DFT results

## the reaction AlHF2* → AlHF* + F* on Mo(110)
RPBE//rev-vdW-DF2 results
remark: this method puts whole depositions too far uphill; a bond is so stretched that an adsorbate may be little more than its pieces
energy change of the surface reaction, each species adsorbed on its own: 0.53 eV

## amorphous SiO2 with a surface F coverage of 4.1 nm⁻², etch step (*O)2SiF2 + HF(g) + NH3(g) → (*O)SiF3 + *OH + NH3(g) (HF breaking the Si-O back bond, with NH3 as the proton's relay), at the Si atom initially bonded to two F (1.56, 1.58 Å) and two O (1.60, 1.61 Å), 1.61 Å bond cleaved, 1.45 nm² surface cell
r2SCAN+rVV10 results
remark: not checked against measurements; one patch of a glass that a learned potential made; one site of one small amorphous model; the surface is metastable, as it has a lower form
net energy change from isolated reactants to isolated products: -0.39 eV
ΔE (separated reactants → adsorbed products): -1.18 eV
desorption energy of the gas-phase product: 0.79 eV

## AlHCl2* → AlHCl* + Cl* on Ir(111)
r2SCAN+rVV10//rev-vdW-DF2 results
remark: this method puts whole depositions too far uphill; a bond is so stretched that an adsorbate may be little more than its pieces
energy change of the surface reaction, each species adsorbed on its own: 0.01 eV

## β-Si3N4(0001) surface with OH and NH densities of 6.0 and 6.0 nm⁻², respectively, reaction O-H* + Hf(NMe2)4 → O-Hf(NMe2)3* + HNMe2 (Hf(NMe2)4 = tetrakis(dimethylamido)hafnium) at a full inhibitor layer of (dimethylamino)trimethylsilane (bound by SiMe3(NMe2) + H* → SiC3H9* + C2H7N; 2.0 per nm²), less one molecule per cell,, in-plane cell area 1.50 nm²
r2SCAN+rVV10 results
remark: not checked against measurements; the slab has a lower form
reaction energy from the separated reactants to the adsorbed products: -2.46 eV
E(separated products) − E(separated reactants): -1.92 eV

## adsorbate-free AlN(10-10), etch step (*Cl)2(*N)AlCl → the surface without it + AlCl3(g) (AlCl3 leaving; once the site has reacted with 3 Cl2), 0.93 nm² slab cell
HSE06-D3(BJ)//r2SCAN+rVV10 results
remark: not checked against measurements
ΔE_rxn (to separated products): 2.76 eV

## SiF3CH3* → SiF2CH3* + F* on W(110)
rev-vdW-DF2 results
remark: not checked against measurements
energy change of the surface reaction, each species adsorbed on its own: -0.63 eV

## the reaction SiH2I2* → SiH2I* + I* on Si-terminated tetragonal MoSi2(112)
r2SCAN+rVV10//rev-vdW-DF2 results
remark: not checked against measurements
energy change of the surface reaction, each species adsorbed on its own: -1.47 eV

## loss of one H atom from adsorbed CH3CH2CH to the surface, forming CH3CH2C* and H*, on Al-terminated RuAl(100)
r2SCAN+rVV10//rev-vdW-DF2 results
remark: not checked against measurements
energy change of the surface reaction, each species adsorbed on its own: 0.81 eV